First-principles data

When Ca2ZnGe2O7 in P-421m is calculated with r²SCAN+rVV10, the formation energy from the elements is -2.40 eV per atom.

When Te$_{3}$I in P4/nmm is calculated with rev-vdW-DF2, the formation energy from the elements is 0.08 eV per atom.

When Ac2O3 in P-3m1 is calculated with DFT (r2SCAN), the formation energy from the elements is -3.60 eV per atom.

Measurements on CaWO4 (I41/a) find a formation enthalpy of -1645.2 kJ/mol (scheelite, 298.15 K). When calcium tungstate (CaWO$_{4}$) in I4$_{1}$/a is calculated with DFT-PBE, the formation energy from the elements is -2.66 eV per atom.

We ran DFT (r2SCAN) on CuGdOSe in P4/nmm and found that its formation energy from the elements is -2.15 eV per atom.

We ran DFT (r2SCAN) on Co2CeGe2 in I4/mmm, no. 139 (nonmagnetic calculation) and found that its formation energy from the elements is -0.48 eV per atom.

We ran DFT (r2SCAN) on potassium strontium chloride (K$_{2}$SrCl$_{4}$) in I$\bar{4}$2d and found that its formation energy from the elements is -2.49 eV per atom.

When the Pd-Pt-Ga compound PdPt$_{6}$Ga$_{2}$ in P6$_{3}$/mcm is calculated with DFT-PBEsol, the formation energy from the elements is -0.32 eV per atom.